First-principles data

When selenium (Se) in C2/m, #12 is calculated with rev-vdW-DF2, the ΔEf is 0.0 eV/atom. Measurements on Se (amorphous, vitreous) find a formation enthalpy of 5 kJ/mol (298 K).